{"formula": "ZrHfS", "sg": "P3m1", "xc": "r2SCAN", "wavelength (dip in reflectance) [nm]": 440, "reflectance (dip in reflectance) [%]": 44}
{"formula": "Ga11Sr3", "sg": "Immm", "xc": "r2SCAN", "wavelength (dip in reflectance) [nm]": 660, "reflectance (dip in reflectance) [%]": 61}
{"formula": "MgCu2-type Pt2Ba", "xc": "r2SCAN", "wavelength (dip in reflectance) [nm]": 420, "reflectance (dip in reflectance) [%]": 36}
{"formula": "MnCuTe2", "sg": "P-4m2", "xc": "r2SCAN+rVV10", "wavelength (dip in reflectance) [nm]": 720, "reflectance (dip in reflectance) [%]": 5}
{"formula": "AlAuHf", "sg": "P-62m", "xc": "r2SCAN", "wavelength (dip in reflectance) [nm]": 480, "reflectance (dip in reflectance) [%]": 47}
{"formula": "Al5IrCa", "sg": "P4/mmm", "xc": "r2SCAN", "wavelength (dip in reflectance) [nm]": 420, "reflectance (dip in reflectance) [%]": 44}
{"formula": "InAuDy", "sg": "P-62m", "xc": "r2SCAN", "wavelength (dip in reflectance) [nm]": 490, "reflectance (dip in reflectance) [%]": 45}
{"formula": "Ba2PdPt3As4", "sg": "P-4m2", "xc": "r2SCAN", "wavelength (dip in reflectance) [nm]": 480, "reflectance (dip in reflectance) [%]": 29}